| Crystal | Symmetry | Case | Method | Remark | Result |
|---|---|---|---|---|---|
| Pt$_{2}$KGe$_{2}$ | I4/mmm, tetragonal | - | r²SCAN | - | E$_{f}$ -0.5 eV/atom |
| Sn$_{3}$Te$_{4}$ | R-3m, rhombohedral | - | r2SCAN+rVV10 | - | phonon mean free path at 50% cumulative lattice thermal conductivity at 300 K (BTE, r2SCAN) 18.2 nm; r2SCAN BTE 4ph share of heat-carrying phonon scattering at T = 300 K 9.0 % |
| NiHf$_{6}$Te$_{2}$ | P-62m, hexagonal | - | r²SCAN | - | atomic volume 20 A^3/atom |
| LiSi$_{2}$N$_{3}$ | Cmc2$_{1}$, orthorhombic | - | G0W0@r2SCAN | - | offset of the lowest direct bandgap above the fundamental bandgap in one-shot GW before excitonic corrections 0.44 eV |
| B2 rhodium aluminide | Pm-3m, cubic | - | r²SCAN | - | atomic volume 13 A^3/atom |
| disodium tellurite | P2$_{1}$/c, monoclinic | - | G0W0@r2SCAN, before the exciton | - | calculated G0W0 band gap without excitonic effects 5.56 eV |
| Cu3Ga3Te4Se2 | C2 | - | r2SCAN+rVV10 | - | magnetization M 0.0 Bohr magnetons per atom |
| Nb$_{2}$ScB$_{6}$ | P6/mmm, hexagonal | - | r²SCAN | - | intrinsic (phonon-limited) resistivity along the easy transport direction at 300 K 7.51 μΩ cm |
| IrNiF$_{6}$ | R-3, rhombohedral | - | r²SCAN | - | crystal density 6.30 g/cm^3; E$_{compound}$ − E$_{competing}$ phases -61 meV/atom; cohesive energy 4.03 eV/atom |
| WMo | Cmmm | - | r²SCAN | - | crystal density 14.72 g/cm^3; E$_{compound}$ − E$_{competing}$ phases 7 meV/atom; cohesive energy 6.80 eV/atom; density of states at the Fermi level 0.46 per eV per atom |
| Ga$_{2}$Cu$_{2}$La | I4/mmm, tetragonal | - | r²SCAN | - | crystal density 7.31 g/cm^3; E$_{compound}$ − E$_{competing}$ phases 14 meV/atom; cohesive energy 3.96 eV/atom; density of states at the Fermi level 0.55 per eV per atom |
| Ga$_{3}$ZnLa | I4mm, tetragonal | - | r²SCAN | - | E$_{f}$ -0.6 eV/atom |
| PdAsSe | P2$_{1}$3, cubic | - | r2SCAN+rVV10 | - | unscreened plasma frequency along a 3.61 eV; plasma frequency along the b axis 3.61 eV; ω$_{p}$,c 3.61 eV; largest plasma energy ħω_p along any direction 3.61 eV |
| Al$_{4}$Ga$_{2}$O$_{9}$ | P-3c1, trigonal | - | DD-r2SCANH with spin-orbit coupling | - | calculated E$_{g}$ 8.4 eV |
| TiMnCa$_{2}$O$_{6}$ | P2$_{1}$/c, monoclinic | temperature: 300 | HSE06 | - | four-phonon scattering rate normalized to the total rate for heat-carrying phonons at 300 K (BTE at the HSE06 level) 8.5 %; cutoff MFP giving half of the total lattice thermal conductivity at 300 K by the BTE with the HSE06 hybrid functional 17.5 nm |
| orthorhombic Sm3AlO6 | Cmc21 | - | HSE06 | 4f levels left out | calculated minimum direct band gap 6.00 eV; calculated E$_{g}$^SOC 5.82 eV |
| TiHf$_{2}$O$_{6}$ | C2/c, monoclinic | - | HSE06 | - | calculated E$_{g}$ 4.8 eV |
| GaHgSbTe | R3m, rhombohedral | - | Boltzmann equation in r2SCAN+rVV10 | - | mode-averaged phonon linewidth normalized by frequency at 300 K in r2SCAN with van der Waals corrections 4.5 % |
| Lu$_{4}$Ba$_{3}$O$_{9}$ | R3, rhombohedral | - | r²SCAN | - | ion-clamped dielectric constant 4.01; frequency of the lowest-lying optic mode at the zone centre 34 cm^-1; highest zone-centre phonon wavenumber with the longitudinal-optical (LO) correction 685 cm^-1 |
| Ga4SiO8 | C2/m | - | HSE06 | - | magnetization M 0.0 Bohr magnetons per atom |
| Fe7Ni5 | P4/mmm | - | r²SCAN | - | calculated E$_{g}$ 0.0 eV |
| ordered BiSbTe$_{1.5}$Se$_{1.5}$ | R3m, rhombohedral | - | HSE06 with spin-orbit coupling, on the junction's k-mesh | - | calculated band gap of the junction material with spin-orbit coupling 0.05 eV |
| Nb$_{2}$Zr$_{2}$C$_{3}$(001) | C2/m, monoclinic | - | r2SCAN+rVV10 | - | γ$_{surf}$ 2.6 J/m^2 |
| Sc5Pd4Si6 | Immm | - | r²SCAN | - | intrinsic resistivity at 300 K 53 μΩ cm |
| InZn$_{3}$CuS$_{5}$ | P1, triclinic | - | r²SCAN | - | crystal density 4.39 g/cm^3; E$_{compound}$ − E$_{competing}$ phases 11 meV/atom; cohesive energy 3.37 eV/atom |
| fluorite-type CoSi2 | Fm-3m | (110) surface, no spin | r²SCAN | - | γ$_{surf}$ 2.0 J/m^2 |
| Na12Hg | Im-3 | - | r2SCAN, with independent particles | - | k (film, λ = 248 nm) 0.65; n (film, λ = 248 nm) 0.20 |
| Fe6Ga5 | C2/m | - | r²SCAN | - | crystal density 7.84 g/cm^3; E$_{compound}$ − E$_{competing}$ phases 11 meV/atom; cohesive energy 3.94 eV/atom; density of states at the Fermi level 0.41 per eV per atom |
| BaBS3 | P21/c | - | r2SCAN+rVV10 | - | magnetization M 0.0 Bohr magnetons per atom |
| ZnCu$_{2}$GeTeS$_{3}$ | P1, triclinic | - | r²SCAN | - | E$_{f}$ -0.4 eV/atom |
| titanite-type AlCaSiO$_{4}$F | - | - | r2SCAN0 | - | magnetization M 0.0 Bohr magnetons per atom |
| iron monosilicide | Pm-3m, cubic | - | r2SCAN+DMFT at 600 K with a fixed double counting | - | relative resistivity variation (assumed scattering rate 1/τ → 0.1/τ) 87 % |